Computed values

Within DFT-r2SCAN, trigonal C2Hf3N (P-3m1) is found to have a shear elastic modulus of 201 GPa, a Young's modulus of 478 GPa, a negative ratio of transverse to axial strain of 0.19, a crystallographic density D_x of 13 g/cm³, a bulk modulus of elasticity of 256 GPa and a universal elastic anisotropy index of 0.00.
Within DFT-r2SCAN, Ca2TiPt3Si4 (P-4m2) is found to have a volume-specific absorption cross-section σ_abs/V of a small sphere in H₂O (400–700 nm) of 22 μm²/μm³ and a volume-specific absorption cross-section σ_abs/V of a small sphere in H₂O (700–1350 nm) of 5.8 μm²/μm³.
hexagonal ordered MoSe1.5S0.5 (P-6m2) was studied in GW (G₀W₀@r²SCAN), where its theoretical E_g (direct) equals 0.93 eV, its quasiparticle renormalization factor Z at the VBM equals 0.74, its Z factor at the conduction band edge equals 0.73, its theoretical band gap in the presence of spin-orbit coupling equals 0.77 eV and its theoretical SOC-corrected minimum direct gap equals 0.87 eV.
Within DFT-r2SCAN, tetragonal Rh6SbV (P4/mmm) is found to have an unscreened intraband plasma energy of 4.24 eV, a smallest principal value of unscreened ħω_p of 3.89 eV, a lowest bulk plasmon energy of 21.47 eV, a Q_LSP (−ε′/ε″) at 633 nm of 0.26, an α_s (opaque sample) of 31 % and a T_vis of a 10 nm film of 8 %.
orthorhombic Co3Ti2Zr3 (Cmcm) was studied in DFT-r2SCAN, where its MFA critical temperature T_c equals 235 K, its paramagnetic Curie–Weiss temperature equals 229 K and its energy width of the spin-wave spectrum equals 224 meV.
tetragonal AlNi6Si (P4/mmm) was studied in DFT-r2SCAN, where its bulk modulus B equals 218 GPa.
monoclinic BiCu2Pd8 (C2/m) was studied in DFT-r2SCAN, where its Pd 4d PDOS per atom integrated over occupied states equals 9.4, its normalized first moment of the occupied Pd 4d projected density of states about E_F equals -2.52 eV, its Cu 3d PDOS per atom integrated over occupied states equals 9.8, its normalized first moment of the occupied Cu 3d projected density of states about E_F equals -2.01 eV, its Bi 6s PDOS per atom integrated over occupied states equals 1.7 and its normalized first moment of the occupied Bi 6s projected density of states about E_F equals -11.64 eV.
rhombohedral LuRbS2 (R-3m) was studied in r²SCAN+rVV10, where its V_zz(Rb) equals -7.90 ×10²¹ V/m², its quadrupole asymmetry parameter for rubidium equals 0.00, its magnitude of e²qQ/h at the Rb site equals 25.5 MHz, its highest zero-field quadrupole resonance frequency of the Rb nuclei equals 12.7 MHz, its V_zz(Lu) equals 4.15 ×10²¹ V/m² and its quadrupole asymmetry parameter for lutetium equals 0.00.
Within DFT-r2SCAN, orthorhombic PRhSe (Pca21) is found to have a m*_DOS (electrons) of 1.1 m₀, an electron effective density of states (Nc) at 300 K of 3e+19 per cm³, an energy offset of the second conduction band from the first of 0.06 eV, an effective hole mass of 0.55 m₀, a density of states effective mass of holes of 1.8 m₀ and an effective density of states for holes at T = 300 K of 6.2e+19 per cm³.
Sr2UNpS6 (P21/c) was studied in r²SCAN+rVV10, where its effective electron mass at 12° to the ab-plane normal equals 2.3 m₀, its conduction-band effective mass at 12° from the a axis equals 2.7 m₀ and its b-axis electron effective mass equals 2.8 m₀.
Within DFT-r2SCAN, orthorhombic Nb5PtTi6 (Immm) is found to have an imaginary part of the interband dielectric function at 0.5 eV of 136, an imaginary part of the interband dielectric function at 0.75 eV of 69, an imaginary part of the interband dielectric function at 1 eV of 40, an imaginary part of the interband dielectric function at 1.25 eV of 30, an imaginary part of the interband dielectric function at 1.5 eV of 28 and an imaginary part of the interband dielectric function at 2 eV of 22.
monoclinic Hf5S8 (C2/m) was studied in DFT-r2SCAN, where its elastic constant C46 equals -7.4 GPa.
monoclinic GaSSc4Se2 (P2/m) was studied in DFT-r2SCAN, where its elastic constant C11 equals 150 GPa, its elastic constant C12 equals 50.6 GPa, its elastic constant C13 equals 49.2 GPa, its elastic constant C22 equals 131 GPa, its elastic constant C23 equals 64.6 GPa and its elastic constant C33 equals 141 GPa.
Within r²SCAN+rVV10, orthorhombic C4H24B2MgN4 (P21212) is found to have a hull distance of 162 meV/atom, an atomisation energy per atom of 3.71 eV per atom and a crystallographic density D_x of 1.10 g/cm³.
trigonal AlBaO6Ru (P312) was studied in DFT-r2SCAN, where its Ba 5p PDOS per atom integrated over occupied states equals 5.9, its normalized first moment of the occupied Ba 5p projected density of states about the VBM equals -10.69 eV, its Al 3p PDOS per atom integrated over occupied states equals 0.6, its normalized first moment of the occupied Al 3p projected density of states about the VBM equals -4.25 eV, its Ru 4d PDOS per atom integrated over occupied states equals 5.3 and its normalized first moment of the occupied Ru 4d projected density of states about the VBM equals -5.37 eV.
antiperovskite Nd3PbN (Pm-3m) was studied in r²SCAN+rVV10, where its imaginary part of the interband dielectric function at 0.5 eV equals 24, its imaginary part of the interband dielectric function at 0.75 eV equals 3.3, its imaginary part of the interband dielectric function at 1 eV equals 22, its imaginary part of the interband dielectric function at 1.25 eV equals 27, its imaginary part of the interband dielectric function at 1.5 eV equals 21 and its imaginary part of the interband dielectric function at 2 eV equals 14.
Within DFT-r2SCAN, triclinic CsF8GaSn2 (P-1) is found to have a Sn 5s PDOS per atom integrated over occupied states of 1.6, a normalized first moment of the occupied Sn 5s projected density of states about the VBM of -3.47 eV, a Sn 5p PDOS per atom integrated over occupied states of 0.9, a normalized first moment of the occupied Sn 5p projected density of states about the VBM of -3.56 eV, a F 2p PDOS per atom integrated over occupied states of 5.6 and a normalized first moment of the occupied F 2p projected density of states about the VBM of -3.99 eV.
orthorhombic B3Nb10Si3 (Fmm2) was studied in DFT-r2SCAN, where its average QTAIM atomic volume of Nb equals 14.8 Å³, its average QTAIM atomic volume of Si equals 17.5 Å³ and its average QTAIM atomic volume of B equals 11.7 Å³.
Within DFT-r2SCAN, cubic K2O6TcU (Fm-3m) is found to have a shear elastic modulus of 85.1 GPa, a Young's modulus of 218 GPa, a negative ratio of transverse to axial strain of 0.28, a crystallographic density D_x of 6.16 g/cm³, a bulk modulus of elasticity of 165 GPa and a universal elastic anisotropy index of 0.57.
rhombohedral Br2Ce2Si (R-3m) was studied in r²SCAN+rVV10, where its ΔH_f equals -1.51 eV per atom.
Within r²SCAN+rVV10, monoclinic As2Te5 (C2/m) is found to have an As-4s N(E_F) per eV per As atom of 0.009, an As-4p N(E_F) per eV per As atom of 0.025, a Te-5s N(E_F) per eV per Te atom of 0.003 and a Te-5p N(E_F) per eV per Te atom of 0.040.
Within DFT-r2SCAN, hexagonal Ge3Ir6LaSi (P-6m2) is found to have a bulk modulus B of 233 GPa.
Within DFT-r2SCAN, rhombohedral InO8RbSe2 (R-3) is found to have a mean Bader charge on rubidium atoms of 0.91 e, a mean Bader charge on indium atoms of 2.12 e, a mean Bader charge on selenium atoms of 2.99 e and a mean Bader charge on oxygen atoms of -1.13 e.
Within r²SCAN+rVV10, orthorhombic AgBiSr (Pnma) is found to have a color coordinate L* of 76, a CIELAB a* (+ red, − green) of -1, a b* (CIELAB color) of -5 and a C* (CIELAB color) of 5.